{"compound": "GaCsH₃", "space_group": "C2/m", "method": "DFT-r2SCAN", "energy of formation [eV per atom]": -0.3}
{"compound": "PdAsP", "space_group": "P213", "system": "(100) surface", "method": "DFT-r2SCAN", "adsorption energy of H by r2SCAN [eV]": -0.49, "adsorption energy of SH by r2SCAN [eV]": -0.62, "adsorption energy of H less that of SH by r2SCAN [eV]": 0.13}